Computed values

HISS run on near-interface oxygen vacancy in a-ZrO2/a-Al2O3, z = 0.1 Å into amorphous Al2O3, with z = 0 at interface 1 (remark: one site in one model; the defect moves or rebonds away from this site; a lower structure may be missing; the same calculation in HSE06 missed its lab check) finished: transition level above valence band of amorphous ZrO2 (+2/+1) = 5.09 eV